formula; space group; theory; remark; E_f [eV/atom]
triclinic AlPOTeSe2; P1; MACE-MPA-0 (machine-learned potential); -; -0.80
trigonal K6OPo2; P-3m1; r2SCAN meta-GGA; -; -1.14
tetragonal Pd5InGe; P4/mmm; SCAN; doubtful: it includes the strain energy of another functional's geometry; -0.56
Zr4Ti4SiGe3; I4mm; DFT (PBEsol); -; -0.82
W2CrMo3; Amm2; rev-vdW-DF2; doubtful: it includes the strain energy of another functional's geometry; 0.05
monoclinic GaAl3As2Sb2; Cm; DFT (PBEsol); -; -0.23
hexagonal Ti4ZnSiC2; P-6m2; rSCAN; doubtful: it includes the strain energy of another functional's geometry; -0.78
trigonal RbMoSeO6; P312; r2SCAN meta-GGA; -; -1.46
monoclinic K2SrZn2S4; C2/m; r²SCAN+SOC; -; -1.46
tetragonal CaPtSn; P4/nmm; HSE06 hybrid DFT; -; -0.82
monoclinic TaTiSi4; C2/m; PET-OMAD-S (machine-learned potential); -; -0.48
trigonal SnSi5; P3m1; r2SCAN meta-GGA; -; 0.11